Relaxed structures from a DFT study of these cases:
- a 2-atom Ti cluster on β-Si3N4(10-10) with 4.5 NH2 and 4.5 NH per nm²
- a single Ti adatom on β-Si3N4(10-10) with 4.5 NH2 and 4.5 NH per nm²
- a 3-atom Ti cluster on β-Si3N4(10-10) with 4.5 NH2 and 4.5 NH per nm²
- a 4-atom Ti cluster on β-Si3N4(10-10) with 4.5 NH2 and 4.5 NH per nm²
- a 5-atom Ti cluster on β-Si3N4(10-10) with 4.5 NH2 and 4.5 NH per nm²
- a 6-atom Ti cluster on β-Si3N4(10-10) with 4.5 NH2 and 4.5 NH per nm²

They can include metastable forms and reference structures, such as a clean host or a free molecule. Learned potentials proposed many of the starting structures, and made any amorphous part.

A slab (H30N54Si36Ti6, net moment 4 μB), relaxed in r2SCAN+rVV10 with the first 48 atoms held:
126
Lattice="11.5584 0 0 -1.5723 11.451 0 0 0 27.6" pbc="T T F"
H 10.956 0.417 2
H 8.768 2.326 2
H 6.58 4.234 2
H 4.391 6.142 2
H 2.203 8.051 2
H 0.014 9.96 2
H 4.838 0.961 3.159
H 2.649 2.87 3.159
H 0.461 4.778 3.159
H 9.831 6.686 3.159
H 7.642 8.595 3.159
H 5.454 10.504 3.159
Si 10.872 0.317 3.477
Si 8.683 2.225 3.477
Si 6.495 4.134 3.477
Si 4.306 6.042 3.477
Si 2.118 7.951 3.477
Si -0.071 9.859 3.477
N 5.232 0.477 3.956
N 9.247 0.663 3.975
N 3.044 2.386 3.956
N 7.058 2.571 3.975
N 0.855 4.294 3.956
N 4.87 4.48 3.975
N 10.225 6.203 3.956
N 2.681 6.388 3.975
N 8.037 8.111 3.956
N 0.493 8.297 3.975
N 5.848 10.02 3.956
N 9.863 10.205 3.975
N 0.355 1.511 4.179
N 9.725 3.42 4.179
N 7.536 5.328 4.179
N 5.348 7.237 4.179
N 3.159 9.145 4.179
N 0.971 11.054 4.179
Si 1.998 1.186 4.629
Si -0.19 3.095 4.629
Si 9.18 5.004 4.629
Si 6.991 6.912 4.629
Si 4.803 8.82 4.629
Si 2.614 10.729 4.629
Si 6.138 1.516 4.997
Si 3.95 3.425 4.997
Si 1.761 5.333 4.997
Si -0.427 7.242 4.997
Si 8.943 9.15 4.997
Si 6.754 11.059 4.997
N 7.245 0.596 5.925
N 2.877 4.42 5.95
N 0.682 6.318 5.942
N 10.05 8.225 5.943
N 7.882 10.143 5.921
N 5.056 2.502 5.953
N 2.102 1.259 6.358
N -0.088 3.167 6.361
N 9.289 5.061 6.37
N 7.125 7.028 6.37
N 4.958 8.96 6.371
N 2.73 10.819 6.359
Si 3.218 0.34 7.31
Si 1.006 2.227 7.319
Si 10.386 4.109 7.345
Si 8.226 6.065 7.308
Si 6.058 8.027 7.333
Si 3.854 9.908 7.322
Si 7.385 0.762 7.629
Si 8.056 10.309 7.617
Si 5.168 2.637 7.681
Si 2.98 4.536 7.681
Si 0.796 6.421 7.667
Si 10.187 8.345 7.664
N 9 0.387 8.073
N 6.804 2.312 8.143
N 0.249 7.995 8.137
N 9.662 9.919 8.146
N 4.615 4.211 8.178
N 2.43 6.114 8.164
N 4.137 1.412 8.293
N 1.934 3.318 8.302
N -0.251 5.215 8.311
N 9.123 7.149 8.309
N 4.806 10.968 8.315
N 0.12 1.194 8.364
N 9.498 3.09 8.436
N 7.318 5.038 8.366
N 5.137 6.97 8.353
N 2.938 8.87 8.366
N 7.015 9.096 8.36
N 0.766 10.759 8.392
Si 7.887 3.46 8.836
Si 5.693 5.397 8.844
Si 1.297 9.177 8.836
Si -0.882 11.125 8.848
Si 3.504 7.297 8.851
H 7.601 8.488 8.937
H 2.319 2.869 9.123
H 0.132 4.751 9.127
H 9.493 6.696 9.136
Si 10.094 1.542 9.197
H 4.343 11.226 9.194
H 4.21 1.196 9.282
Ti 6.678 10.87 9.971
H 0.469 2.575 10.511
N 1.03 8.952 10.523
N 7.739 3.346 10.599
N 5.672 5.198 10.568
N 3.466 7.04 10.554
N -0.941 11.119 10.628
N 11.051 2.366 10.705
H 0.632 8.083 10.845
H 6.85 3.822 10.859
H 4.737 5.342 10.939
H 1.444 0.191 10.966
H 6.258 5.887 11.034
H 2.553 7.023 10.981
H -0.776 10.175 10.972
H 10.624 3.198 11.095
H 8.472 3.89 11.054
H 4.058 7.674 11.088
H 1.667 9.342 11.205
Ti 10.342 0.535 11.545
Ti 7.816 1.402 11.62
Ti 4.728 10.98 12.352
Ti 7.043 10.236 12.476
Ti 8.516 0.71 13.959

A slab (H30N54Si36Ti6, net moment 4 μB), relaxed in r2SCAN+rVV10 with the first 48 atoms held:
126
Lattice="11.5584 0 0 -1.5723 11.451 0 0 0 27.6" pbc="T T F"
H 10.956 0.417 2
H 8.768 2.326 2
H 6.58 4.234 2
H 4.391 6.142 2
H 2.203 8.051 2
H 0.014 9.96 2
H 4.838 0.961 3.159
H 2.649 2.87 3.159
H 0.461 4.778 3.159
H 9.831 6.686 3.159
H 7.642 8.595 3.159
H 5.454 10.504 3.159
Si 10.872 0.317 3.477
Si 8.683 2.225 3.477
Si 6.495 4.134 3.477
Si 4.306 6.042 3.477
Si 2.118 7.951 3.477
Si -0.071 9.859 3.477
N 5.232 0.477 3.956
N 9.247 0.663 3.975
N 3.044 2.386 3.956
N 7.058 2.571 3.975
N 0.855 4.294 3.956
N 4.87 4.48 3.975
N 10.225 6.203 3.956
N 2.681 6.388 3.975
N 8.037 8.111 3.956
N 0.493 8.297 3.975
N 5.848 10.02 3.956
N 9.863 10.205 3.975
N 0.355 1.511 4.179
N 9.725 3.42 4.179
N 7.536 5.328 4.179
N 5.348 7.237 4.179
N 3.159 9.145 4.179
N 0.971 11.054 4.179
Si 1.998 1.186 4.629
Si -0.19 3.095 4.629
Si 9.18 5.004 4.629
Si 6.991 6.912 4.629
Si 4.803 8.82 4.629
Si 2.614 10.729 4.629
Si 6.138 1.516 4.997
Si 3.95 3.425 4.997
Si 1.761 5.333 4.997
Si -0.427 7.242 4.997
Si 8.943 9.15 4.997
Si 6.754 11.059 4.997
N 7.247 0.598 5.924
N 2.878 4.422 5.949
N 0.683 6.32 5.941
N 10.052 8.227 5.942
N 7.883 10.143 5.922
N 5.058 2.503 5.952
N 2.1 1.257 6.358
N -0.087 3.168 6.361
N 9.289 5.061 6.37
N 7.124 7.027 6.37
N 4.958 8.959 6.372
N 2.729 10.817 6.359
Si 3.219 0.342 7.309
Si 1.007 2.228 7.319
Si 10.386 4.11 7.344
Si 8.226 6.065 7.308
Si 6.058 8.025 7.331
Si 3.855 9.909 7.321
Si 7.388 0.766 7.627
Si 8.056 10.309 7.619
Si 5.168 2.638 7.679
Si 2.98 4.535 7.68
Si 0.795 6.42 7.667
Si 10.186 8.344 7.663
N 9 0.388 8.073
N 6.805 2.314 8.139
N 0.249 7.996 8.133
N 9.663 9.918 8.143
N 4.614 4.21 8.178
N 2.43 6.114 8.162
N 4.139 1.411 8.294
N 1.934 3.318 8.302
N -0.251 5.214 8.311
N 9.123 7.149 8.309
N 4.808 10.969 8.319
N 0.12 1.194 8.363
N 9.498 3.091 8.436
N 7.319 5.039 8.368
N 5.138 6.972 8.354
N 2.939 8.871 8.363
N 7.011 9.096 8.359
N 0.767 10.76 8.389
Si 7.888 3.461 8.836
Si 5.693 5.396 8.843
Si 3.504 7.297 8.847
Si 1.297 9.178 8.833
Si -0.881 11.125 8.844
H 7.593 8.494 8.945
H 2.32 2.869 9.122
H 0.134 4.749 9.126
H 9.489 6.698 9.138
Si 10.092 1.543 9.195
H 4.321 11.251 9.177
H 4.196 1.208 9.286
Ti 6.616 10.839 9.953
H 0.479 2.571 10.52
N 1.036 8.954 10.521
N 7.741 3.339 10.597
N 5.671 5.195 10.565
N 3.47 7.044 10.551
N -0.942 11.118 10.624
N 11.059 2.366 10.708
H 0.626 8.092 10.845
H 6.85 3.807 10.861
H 4.736 5.342 10.938
H 1.441 0.193 10.963
H 6.261 5.877 11.035
H 2.556 7.044 10.978
H -0.778 10.174 10.968
H 10.638 3.197 11.106
H 8.472 3.883 11.055
H 4.069 7.675 11.081
H 1.671 9.347 11.204
Ti 10.337 0.532 11.535
Ti 7.847 1.393 11.615
Ti 4.745 10.973 12.367
Ti 7.042 10.222 12.452
Ti 8.518 0.712 13.974

A slab (H30N54Si36Ti6, net moment 2 μB), relaxed in r2SCAN+rVV10 with the first 48 atoms held:
126
Lattice="11.5584 0 0 -1.5723 11.451 0 0 0 27.6" pbc="T T F"
H 10.956 0.417 2
H 8.768 2.326 2
H 6.58 4.234 2
H 4.391 6.142 2
H 2.203 8.051 2
H 0.014 9.96 2
H 4.838 0.961 3.159
H 2.649 2.87 3.159
H 0.461 4.778 3.159
H 9.831 6.686 3.159
H 7.642 8.595 3.159
H 5.454 10.504 3.159
Si 10.872 0.317 3.477
Si 8.683 2.225 3.477
Si 6.495 4.134 3.477
Si 4.306 6.042 3.477
Si 2.118 7.951 3.477
Si -0.071 9.859 3.477
N 5.232 0.477 3.956
N 9.247 0.663 3.975
N 3.044 2.386 3.956
N 7.058 2.571 3.975
N 0.855 4.294 3.956
N 4.87 4.48 3.975
N 10.225 6.203 3.956
N 2.681 6.388 3.975
N 8.037 8.111 3.956
N 0.493 8.297 3.975
N 5.848 10.02 3.956
N 9.863 10.205 3.975
N 0.355 1.511 4.179
N 9.725 3.42 4.179
N 7.536 5.328 4.179
N 5.348 7.237 4.179
N 3.159 9.145 4.179
N 0.971 11.054 4.179
Si 1.998 1.186 4.629
Si -0.19 3.095 4.629
Si 9.18 5.004 4.629
Si 6.991 6.912 4.629
Si 4.803 8.82 4.629
Si 2.614 10.729 4.629
Si 6.138 1.516 4.997
Si 3.95 3.425 4.997
Si 1.761 5.333 4.997
Si -0.427 7.242 4.997
Si 8.943 9.15 4.997
Si 6.754 11.059 4.997
N 7.249 0.596 5.93
N 5.063 2.502 5.95
N 2.876 4.412 5.949
N 0.681 6.315 5.941
N 10.056 8.229 5.946
N 7.874 10.135 5.932
N 2.109 1.282 6.354
N -0.088 3.187 6.358
N 9.291 5.1 6.37
N 7.119 7.013 6.372
N 4.922 8.924 6.361
N 2.732 10.831 6.358
Si 3.231 0.362 7.302
Si 1.046 2.279 7.303
Si 10.408 4.169 7.321
Si 8.22 6.085 7.326
Si 6.063 8.024 7.337
Si 3.853 9.899 7.296
Si 7.418 0.76 7.64
Si 5.193 2.654 7.672
Si 3.01 4.561 7.673
Si 0.814 6.458 7.66
Si 10.19 8.384 7.664
Si 7.97 10.268 7.671
N 9.073 0.459 8.004
N 6.836 2.318 8.127
N 2.442 6.136 8.134
N 0.262 8.035 8.117
N 9.642 9.96 8.131
N 4.642 4.222 8.164
N 4.177 1.408 8.291
N 1.965 3.349 8.277
N -0.258 5.274 8.292
N 6.93 9.09 8.336
N 4.784 10.983 8.322
N 0.17 1.264 8.387
N 9.536 3.163 8.434
N 7.348 5.048 8.419
N 5.137 6.957 8.362
N 9.115 7.188 8.372
N 2.966 8.886 8.396
N 0.772 10.771 8.361
Si 1.319 9.194 8.848
Si -0.854 11.146 8.82
H 5.694 0.029 8.925
Si 10.081 1.565 8.888
Si 7.897 3.462 8.879
Si 5.707 5.396 8.884
Si 3.514 7.287 8.862
H 9.664 6.631 9.029
H 3.909 1.472 9.264
H 1.905 3.225 9.277
H -0.117 5.001 9.255
Ti 7.905 8.269 10.14
Ti 5.838 9.97 10.066
H 7.037 11.171 10.199
N 3.448 6.979 10.55
N 1.131 8.941 10.527
N 9.961 1.306 10.571
N 7.739 3.15 10.619
N 5.68 5.127 10.587
N -0.92 11.071 10.582
H 6.844 3.59 10.892
H 6.106 8.229 10.893
H 0.358 8.401 10.905
H -0.236 10.398 10.926
H 0.87 0.53 10.979
H 4.751 5.275 10.971
H 2.532 7.1 10.961
H 10.52 1.984 11.091
H 8.451 3.678 11.125
H 6.305 5.759 11.097
H 4.132 7.498 11.099
H 1.785 9.275 11.22
Ti 8.543 10.56 11.167
Ti 8.037 0.942 11.389
Ti 6.689 9.23 12.42
Ti 9.061 8.254 12.458

A slab (H30N54Si36Ti6, net moment 4 μB), relaxed in PBEsol with the first 48 atoms held:
126
Lattice="11.5584 0 0 -1.5723 11.451 0 0 0 27.6" pbc="T T F"
H 10.956 0.417 2
H 8.768 2.326 2
H 6.58 4.234 2
H 4.391 6.142 2
H 2.203 8.051 2
H 0.014 9.96 2
H 4.838 0.961 3.159
H 2.649 2.87 3.159
H 0.461 4.778 3.159
H 9.831 6.686 3.159
H 7.642 8.595 3.159
H 5.454 10.504 3.159
Si 10.872 0.317 3.477
Si 8.683 2.225 3.477
Si 6.495 4.134 3.477
Si 4.306 6.042 3.477
Si 2.118 7.951 3.477
Si -0.071 9.859 3.477
N 5.232 0.477 3.956
N 9.247 0.663 3.975
N 3.044 2.386 3.956
N 7.058 2.571 3.975
N 0.855 4.294 3.956
N 4.87 4.48 3.975
N 10.225 6.203 3.956
N 2.681 6.388 3.975
N 8.037 8.111 3.956
N 0.493 8.297 3.975
N 5.848 10.02 3.956
N 9.863 10.205 3.975
N 0.355 1.511 4.179
N 9.725 3.42 4.179
N 7.536 5.328 4.179
N 5.348 7.237 4.179
N 3.159 9.145 4.179
N 0.971 11.054 4.179
Si 1.998 1.186 4.629
Si -0.19 3.095 4.629
Si 9.18 5.004 4.629
Si 6.991 6.912 4.629
Si 4.803 8.82 4.629
Si 2.614 10.729 4.629
Si 6.138 1.516 4.997
Si 3.95 3.425 4.997
Si 1.761 5.333 4.997
Si -0.427 7.242 4.997
Si 8.943 9.15 4.997
Si 6.754 11.059 4.997
N 7.246 0.597 5.936
N 0.689 6.327 5.947
N 10.056 8.231 5.948
N 7.886 10.144 5.92
N 5.056 2.505 5.957
N 2.883 4.428 5.955
N 2.107 1.262 6.368
N -0.083 3.172 6.369
N 9.297 5.066 6.376
N 7.131 7.034 6.376
N 4.959 8.96 6.376
N 2.731 10.817 6.367
Si 3.228 0.349 7.326
Si 1.015 2.238 7.334
Si 8.234 6.072 7.319
Si 6.072 8.041 7.344
Si 3.869 9.923 7.337
Si 10.389 4.115 7.358
Si 7.389 0.775 7.649
Si 8.073 10.309 7.616
Si 5.174 2.649 7.686
Si 2.986 4.545 7.691
Si 0.802 6.425 7.678
Si 10.196 8.347 7.672
N 9.027 0.403 8.057
N 6.808 2.331 8.147
N 4.622 4.223 8.191
N 2.439 6.125 8.18
N 0.26 8.003 8.15
N 9.681 9.927 8.151
N 4.134 1.43 8.323
N 1.94 3.326 8.341
N -0.238 5.213 8.34
N 9.137 7.149 8.335
N 4.826 10.971 8.337
N 0.126 1.212 8.396
N 7.333 5.048 8.393
N 5.152 6.986 8.374
N 2.953 8.887 8.398
N 7.037 9.104 8.377
N 0.776 10.776 8.429
N 9.506 3.093 8.458
Si 7.893 3.462 8.877
Si 5.706 5.407 8.865
Si 3.518 7.308 8.872
H 7.64 8.48 8.943
Si 1.306 9.188 8.859
Si -0.881 11.138 8.882
H 2.447 2.787 9.051
H 0.24 4.683 9.078
H 9.577 6.64 9.108
Si 10.066 1.524 9.198
H 4.317 1.131 9.287
H 4.448 11.179 9.288
Ti 6.757 10.902 9.951
H 0.42 2.557 10.496
N 7.724 3.346 10.643
N 5.681 5.212 10.597
N 3.497 7.052 10.586
N 1.022 8.963 10.559
N 11.005 2.345 10.747
N -0.923 11.107 10.678
H 6.82 3.844 10.884
H 4.734 5.422 10.948
H 0.669 8.053 10.85
H 1.433 0.251 10.995
H 6.291 5.908 11.044
H 2.576 7.045 11.022
H -0.624 10.159 10.973
H 10.579 3.191 11.128
H 8.459 3.89 11.115
H 4.101 7.707 11.103
H 1.699 9.329 11.231
Ti 10.362 0.512 11.524
Ti 7.857 1.347 11.543
Ti 4.863 10.879 12.253
Ti 7.103 10.244 12.426
Ti 8.605 0.791 13.812

A slab (H30N54Si36Ti6, net moment 4 μB), relaxed in rev-vdW-DF2 with the first 48 atoms held:
126
Lattice="11.5584 0 0 -1.5723 11.451 0 0 0 27.6" pbc="T T F"
H 10.956 0.417 2
H 8.768 2.326 2
H 6.58 4.234 2
H 4.391 6.142 2
H 2.203 8.051 2
H 0.014 9.96 2
H 4.838 0.961 3.159
H 2.649 2.87 3.159
H 0.461 4.778 3.159
H 9.831 6.686 3.159
H 7.642 8.595 3.159
H 5.454 10.504 3.159
Si 10.872 0.317 3.477
Si 8.683 2.225 3.477
Si 6.495 4.134 3.477
Si 4.306 6.042 3.477
Si 2.118 7.951 3.477
Si -0.071 9.859 3.477
N 5.232 0.477 3.956
N 9.247 0.663 3.975
N 3.044 2.386 3.956
N 7.058 2.571 3.975
N 0.855 4.294 3.956
N 4.87 4.48 3.975
N 10.225 6.203 3.956
N 2.681 6.388 3.975
N 8.037 8.111 3.956
N 0.493 8.297 3.975
N 5.848 10.02 3.956
N 9.863 10.205 3.975
N 0.355 1.511 4.179
N 9.725 3.42 4.179
N 7.536 5.328 4.179
N 5.348 7.237 4.179
N 3.159 9.145 4.179
N 0.971 11.054 4.179
Si 1.998 1.186 4.629
Si -0.19 3.095 4.629
Si 9.18 5.004 4.629
Si 6.991 6.912 4.629
Si 4.803 8.82 4.629
Si 2.614 10.729 4.629
Si 6.138 1.516 4.997
Si 3.95 3.425 4.997
Si 1.761 5.333 4.997
Si -0.427 7.242 4.997
Si 8.943 9.15 4.997
Si 6.754 11.059 4.997
N 7.248 0.598 5.936
N 7.884 10.143 5.926
N 5.058 2.504 5.962
N 2.88 4.424 5.96
N 0.686 6.322 5.952
N 10.054 8.23 5.953
N 2.097 1.256 6.37
N -0.087 3.167 6.372
N 9.291 5.064 6.38
N 7.126 7.029 6.38
N 4.959 8.963 6.382
N 2.729 10.819 6.372
Si 3.228 0.354 7.333
Si 1.015 2.239 7.344
Si 8.235 6.075 7.33
Si 3.87 9.928 7.345
Si 10.392 4.118 7.365
Si 6.07 8.041 7.352
Si 7.402 0.787 7.647
Si 8.074 10.321 7.625
Si 5.183 2.657 7.695
Si 2.996 4.553 7.698
Si 0.809 6.435 7.684
Si 10.202 8.359 7.68
N 9.033 0.414 8.067
N 0.27 8.018 8.15
N 6.824 2.343 8.154
N 4.633 4.232 8.201
N 2.448 6.137 8.185
N 9.685 9.942 8.16
N 4.154 1.426 8.32
N 1.945 3.336 8.327
N -0.243 5.229 8.337
N 9.134 7.166 8.334
N 4.831 10.985 8.349
N 0.139 1.227 8.434
N 7.342 5.062 8.425
N 5.159 6.996 8.405
N 2.96 8.9 8.421
N 7.027 9.117 8.382
N 9.516 3.107 8.483
N 0.784 10.788 8.454
Si 7.902 3.474 8.897
Si 5.71 5.415 8.893
Si 3.521 7.317 8.895
Si 1.311 9.197 8.88
Si -0.873 11.145 8.902
H 7.598 8.514 8.993
Si 10.077 1.539 9.227
H 2.298 2.906 9.182
H 0.135 4.768 9.167
H 9.486 6.719 9.183
H 4.375 11.256 9.239
H 4.209 1.222 9.321
Ti 6.718 10.895 9.982
H 0.433 2.564 10.619
N 5.672 5.201 10.625
N 3.475 7.047 10.607
N 1.014 8.949 10.575
N 7.749 3.34 10.669
N -0.948 11.102 10.703
N 11.002 2.377 10.814
H 6.846 3.811 10.93
H 0.645 8.047 10.867
H 4.724 5.357 10.986
H 2.554 7.02 11.039
H -0.745 10.14 11.012
H 1.434 0.187 11.055
H 8.478 3.895 11.136
H 6.263 5.895 11.1
H 10.59 3.237 11.18
H 4.079 7.678 11.151
H 1.66 9.326 11.273
Ti 10.335 0.521 11.574
Ti 7.824 1.337 11.614
Ti 4.808 10.842 12.268
Ti 7.085 10.21 12.45
Ti 8.582 0.757 13.884
